DFT results

An O atom (bonded to 4 In; 3.52 Å from the defect) at interstitial H (charge +1; as a hydroxyl; nearest metals Ga at 2.4 Å, In at 2.5 Å, In at 2.7 Å, In at 2.9 Å and In at 3.0 Å) in amorphous InGaZnO4 was studied in r²SCAN (remark: not checked against measurements; a learned potential made the glass; without the cell's charged background, about 0.2 eV higher per unit of positive charge; with the core hole its sign may differ), where its ΔEB(O 1s, initial state) with respect to the pristine-film O average equals 0.34 eV and its defect-induced initial-state shift in the O 1s binding energy of the same atom equals 0.06 eV. An O atom (bonded to 1 In, 1 Ga and 1 Zn; 3.77 Å from the defect) at interstitial H (charge +1; as a hydroxyl; nearest metals Zn at 2.6 Å, In at 2.6 Å, In at 2.6 Å, Zn at 3.0 Å and Ga at 3.0 Å) in amorphous In-Ga-Zn oxide (In:Ga:Zn = 2:1:1) was studied in r²SCAN (remark: not checked against measurements; a learned potential made the glass; without the cell's charged background, about 0.2 eV higher per unit of positive charge; with the core hole its sign may differ), where its ΔEB(O 1s, initial state) with respect to the pristine-film O average equals -0.01 eV and its defect-induced initial-state shift in the O 1s binding energy of the same atom equals 0.37 eV. An O atom (bonded to 1 In, 1 Ga and 1 Zn; 1.86 Å from the defect) at interstitial H (charge -1; as a hydroxyl; nearest metals Ga at 2.3 Å, Zn at 2.5 Å, Zn at 2.5 Å, Zn at 2.5 Å and Ga at 2.6 Å) in a-InGaZnO (In:Ga:Zn = 4:2:3) was studied in r²SCAN (remark: not checked against measurements; a learned potential made the glass; it may ionize in a larger cell; metals trap two of the electrons, and in HSE06 such forms are almost never as stable as charge +1; without the cell's charged background, about 0.2 eV higher per unit of positive charge; with the core hole its sign may differ), where its ΔEB(O 1s, initial state) with respect to the pristine-film O average equals -0.02 eV and its defect-induced initial-state shift in the O 1s binding energy of the same atom equals -0.07 eV. Within r²SCAN, an O atom (bonded to 1 In and 3 Zn; 3.15 Å from the defect) at an O vacancy (charge 0; the missing O was bonded to 1 Ga and 3 Zn; nearest metals Ga at 1.4 Å, Zn at 1.7 Å, Zn at 2.0 Å, Zn at 2.2 Å and In at 2.9 Å) in amorphous In-Ga-Zn oxide (In:Ga:Zn = 1:1:2) (remark: not checked against measurements; a learned potential made the glass; with the core hole its sign may differ) is found to have a ΔEB(O 1s, initial state) with respect to the pristine-film O average of -0.08 eV and a defect-induced initial-state shift in the O 1s binding energy of the same atom of 0.00 eV.